Computed values

Crystal & Symmetry & Case & Method & E_form [eV] \\
\hline
YZrP2 & R-3m & neutral Zr interstitial, 28-atom cell, from the pure elements & MACE-MPA-0 (machine-learned potential) & 4.8 \\
hexagonal Co7Ge2Si2 & P-6m2, No. 187 & Ge_i^{0}, 33-atom supercell, referenced to the pure elements & PET-OMat-S (machine-learned potential) & -0.7 \\